Formula	Symmetry	Case	Theory	Remark	Result
overlayer of SiF on Si-terminated HfSi(210) (b < c < a setting)	-	1.07 nm² cell	rev-vdW-DF2	-	work function (3.7 per nm²) 5.49 eV; mean Bader charge per adsorbate (3.7 per nm²) -0.27 e; work function (7.5 per nm²) 6.25 eV; mean Bader charge per adsorbate (7.5 per nm²) -0.25 e; work function (9.4 per nm²) 6.37 eV; mean Bader charge per adsorbate (9.4 per nm²) -0.23 e
adsorbed layer of H atoms on Si-terminated tetragonal MoSi₂(112)	-	1.24 nm² cell	rev-vdW-DF2	the surface itself rearranges	work function (14.5 per nm²) 4.79 eV; mean Bader charge per adsorbate (14.5 per nm²) -0.56 e; work function (16.9 per nm²) 4.35 eV; mean Bader charge per adsorbate (16.9 per nm²) -0.54 e; work function (19.4 per nm²) 4.85 eV; mean Bader charge per adsorbate (19.4 per nm²) -0.55 e
H-covered Pd(111) at a coverage of 22.9 H atoms/nm², starting from the clean surface	-	0.79 nm² cell	rev-vdW-DF2//r2SCAN+rVV10	its electronic state is in doubt; r2SCAN+rVV10 missed its lab check on level shifts; r2SCAN+rVV10's magnetism here may be an artefact	work function 5.55 eV; change in work function from the unmodified surface 0.05 eV
an adlayer of HCOO on Mo(111)	-	1.2 nm² cell	rev-vdW-DF2	lies above a mixture of thinner and denser layers in rev-vdW-DF2	work function (10.0 per nm²) 5.44 eV; mean Bader charge per adsorbate (10.0 per nm²) -0.77 e
Ag	Fm3̄m	unsupported (110) film with a thickness of 1.16 nm, made, 8 atomic layers	DFT (r2SCAN)	this method missed its lab check on elements' work functions	work function 4.17 eV
Al₃Sc	Pm3̄m	unsupported (111) film with a thickness of 0.71 nm, made, 3 atomic layers, with 3.5 F atoms/nm² adsorbed in an ordered layer on the top face	PBEsol on rescaled r2SCAN geometries	this method missed its lab check on elements' work functions	work function (mean of the top and bottom faces) 4.29 eV
BH adlayer on the Rh(111) surface	-	1.01 nm² cell	rev-vdW-DF2	-	work function (23.8 per nm²) 4.79 eV; mean Bader charge per adsorbate (23.8 per nm²) 0.11 e
bare Cu(111)	-	inhibitor layer of pyrrole (bound by pyrrole → C4H4N* + ½ H2), 1.48 nm² cell, 0.7 molecules per nm²	r2SCAN+rVV10	-	work function 4.55 eV
methylcyclopentadienyl (MeCp) adlayer on the (111) face of platinum	-	1.29 nm² cell	rev-vdW-DF2	-	work function (3.1 per nm²) 3.63 eV; mean Bader charge per adsorbate (3.1 per nm²) -0.08 e
Ir	Fm3̄m	unsupported (111) film with a thickness of 0.22 nm, made, 1 atomic layer	PBEsol on rescaled r2SCAN geometries	this method missed its lab check on elements' work functions; the relaxation wasn't fully converged	work function 6.28 eV
an adlayer of atomic F on Al-terminated RuAl(100)	-	1.07 nm² cell	rev-vdW-DF2	-	work function (0.9 per nm²) 3.94 eV; mean Bader charge per adsorbate (0.9 per nm²) -0.92 e; work function (5.6 per nm²) 5.38 eV; mean Bader charge per adsorbate (5.6 per nm²) -0.93 e; work function (9.3 per nm²) 6.53 eV; mean Bader charge per adsorbate (9.3 per nm²) -0.90 e
PF₃ adlayer on the Ru(0001) surface	-	1.02 nm² cell	rev-vdW-DF2	-	work function (3.9 per nm²) 5.73 eV; mean Bader charge per adsorbate (3.9 per nm²) -0.05 e; work function (4.9 per nm²) 5.75 eV; mean Bader charge per adsorbate (4.9 per nm²) -0.07 e; work function (5.9 per nm²) 5.73 eV; mean Bader charge per adsorbate (5.9 per nm²) -0.06 e
CoSi₂	Fm3̄m	unsupported (111) film with a thickness of 3.07 nm, made, 30 atomic layers, both faces Si-terminated and cut 0.77 Å above the next Co layer, with 8.2 O atoms/nm² adsorbed in an ordered layer on the top face	PBEsol on rescaled r2SCAN geometries	this method missed its lab check on elements' work functions	work function (mean of the top and bottom faces) 6.03 eV
ethylcyclopentadienyl adlayer on the mixed Al/Ir-terminated IrAl(110) surface	-	1.79 nm² cell	rev-vdW-DF2	-	work function (2.2 per nm²) 3.82 eV; mean Bader charge per adsorbate (2.2 per nm²) -0.45 e; work function (2.8 per nm²) 3.92 eV; mean Bader charge per adsorbate (2.8 per nm²) -0.69 e; work function (3.9 per nm²) 3.52 eV; mean Bader charge per adsorbate (3.9 per nm²) -0.48 e
RuSi(110) surface in the CsCl structure, terminated by Ru and Si together, with adsorbed F atoms	-	0.97 nm² cell	rev-vdW-DF2	the surface itself rearranges; at best metastable in rev-vdW-DF2	work function (10.3 per nm²) 6.66 eV; mean Bader charge per adsorbate (10.3 per nm²) -0.84 e
pseudomorphic Cu on Ir(100)	-	3 monolayers	r2SCAN+rVV10	-	work function 4.55 eV; shortest distance from the first layer to substrate Ir 2.62 Å; Bader charge per atom of the first layer 0.15 e; magnitude of the top layer's Hirshfeld spin moment per atom 0.00 μB; top layer's d-band centre relative to the Fermi level -2.31 eV
Cl-covered W(110) at a coverage of 14.2 Cl atoms/nm², starting from the clean surface	-	0.85 nm² cell	RPBE//r2SCAN+rVV10	a rebuilt layer, which a real surface needn't reach; r2SCAN+rVV10 missed its lab check on level shifts	work function 5.42 eV; change in work function from the unmodified surface 0.77 eV
layer of adsorbed SiH on silicon-terminated Mo₅Si₃ (110)	-	1.01 nm² cell	rev-vdW-DF2	-	work function (12.9 per nm²) 4.38 eV; mean Bader charge per adsorbate (12.9 per nm²) 0.00 e
H-covered Al(100) at a coverage of 18.9 H atoms/nm², starting from the clean surface	-	1.27 nm² cell	rev-vdW-DF2//r2SCAN+rVV10	r2SCAN+rVV10 missed its lab check on level shifts	work function 4.33 eV; change in work function from the unmodified surface -0.11 eV
Ta	Im3̄m	unsupported nanowire of diameter 0.79 nm with its axis along [100], made, 9 atoms per repeat	DFT (r2SCAN)	this method missed its lab check on elements' work functions; magnetic here, unlike the bulk, perhaps spuriously	work function 3.96 eV
an adlayer of SiH3 on Si-terminated C49-TiSi2(021) (axes a < c < b)	-	1.36 nm² cell	rev-vdW-DF2	at best metastable in rev-vdW-DF2	work function (7.4 per nm²) 4.53 eV; mean Bader charge per adsorbate (7.4 per nm²) -0.08 e
Me-amd/NiAl(110) (Al/Ni-terminated)	-	1.64 nm² cell, Me-amd: N,N'-dimethylacetamidinate	rev-vdW-DF2	a forced packing, past saturation	work function (4.3 per nm²) 2.26 eV; mean Bader charge per adsorbate (4.3 per nm²) -0.87 e
C/Ni(111) adlayer system with atomic C	-	0.85 nm² cell	rev-vdW-DF2	-	work function (1.2 per nm²) 5.36 eV; mean Bader charge per adsorbate (1.2 per nm²) -0.76 e; work function (4.7 per nm²) 5.44 eV; mean Bader charge per adsorbate (4.7 per nm²) -0.74 e
SiCl(ads) on δ-Ni₂Si(100), Ni termination, axes chosen so that b < a < c	-	1.05 nm² cell	rev-vdW-DF2	the surface itself rearranges; at best metastable in rev-vdW-DF2	work function (12.4 per nm²) 5.53 eV; mean Bader charge per adsorbate (12.4 per nm²) 0.22 e